{"formula": "ruthenium", "sg": "P6_3/mmc", "case": "Si on one Ru site paired with Cl displaced from the center of a second, vacant Ru site, supercell size: 96 sites", "xc": "RPBE on rescaled r2SCAN geometries", "remark": "not checked against measurements; may include binding to the vacancy beside Cl; the interaction reaches far, so further shells and periodic images may matter; only an order of magnitude, with no vibrational entropy", "base-10 logarithm of the mass-action constant for pair formation at 100 °C (dilute solution, concentrations per host atom)": 4.5, "base-10 logarithm of the mass-action constant for pair formation at 400 °C (dilute solution, concentrations per host atom)": 2.8}
{"formula": "copper", "sg": "Fm-3m", "case": "Ni_Cu + C_i defect complex, supercell size: 108 sites", "xc": "DFT-r2SCAN", "remark": "not checked against measurements; only an order of magnitude, with no vibrational entropy", "base-10 logarithm of the mass-action constant for pair formation at 100 °C (dilute solution, concentrations per host atom)": 7.9, "base-10 logarithm of the mass-action constant for pair formation at 400 °C (dilute solution, concentrations per host atom)": 4.7}
{"formula": "molybdenum", "sg": "Im-3m", "case": "complex formed by two interstitial hydrogen atoms, supercell size: 108 sites", "xc": "DFT-r2SCAN", "remark": "not checked against measurements; only an order of magnitude, with no vibrational entropy", "base-10 logarithm of the mass-action constant for pair formation at 100 °C (dilute solution, concentrations per host atom)": 0.2, "base-10 logarithm of the mass-action constant for pair formation at 400 °C (dilute solution, concentrations per host atom)": 0.2}